Simulation summary

With DFT (PBEsol), we obtain for a neutral P vacancy (VP) (site 3 of 4) in monoclinic Al5AsP4 (space group #8) (50-atom cell, from the pure elements) a ΔEf of 4.27 eV.

Calculations on a neutral Y vacancy (VY) (8-fold site) in tetragonal Si3Y5 (space group #140) (32-atom cell, Y-rich) with HSE06 hybrid DFT (remark: doubtful: it includes the strain energy of another functional's geometry) yield a ΔEf of 1.81 eV.

With r2SCAN meta-GGA, we obtain for neutral interstitial Se (Se_i) in monoclinic Cd3Hg2Se5 (space group #8) (30-atom cell, from the pure elements) a ΔEf of 1.43 eV.

Calculations on a neutral Cu vacancy (VCu) in cubic Cu4MnPd (space group #216) (24-atom cell, from the pure elements) with DFT (PBEsol) yield a ΔEf of 0.77 eV.